RaO (space group F-43m); DFT-r2SCAN; transverse speed of sound in a polycrystal 1.060 km/s; elastic Debye temperature 117.2 K
NbRuCoIr (space group F-43m); DFT (LDA); net magnetic moment 0.26 μB/atom